Simulation summary

According to PBEsol, B substituting for C in C (space group Fd-3m) (1 in 54) (remark: doubtful) has a net spin moment of the cell of 0.277 μB and a largest spin moment on one atom of 0.018 μB.